Within mBEEF, GaNi4Ge3 (Im-3m) is found to have a formation energy from the elements of -0.21 eV per atom.